Within DFT-r2SCAN, Zr3Sc [Pmm2] is found to have a n(Sc 3d) per atom summed over filled states of 1.8, a scandium 3d band centre (filled states only, Fermi level at zero) of -1.06 eV, a n(Zr 4d) per atom summed over filled states of 3.1 and a zirconium 4d band centre (filled states only, Fermi level at zero) of -1.26 eV. Within r2SCAN+rVV10, ThCsSe2F [P21/m] is found to have an electron effective mass for density of states calculations of 2.6 m0, an effective density of states in the conduction band at 300 K of 1e+20 per cm³, an energy distance from the lowest conduction band to the next of 0.24 eV, a hole eff. mass of 3.1 m0, a m_dh* of 5.2 m0 and a N_V (300 K) of 2.9e+20 per cm³.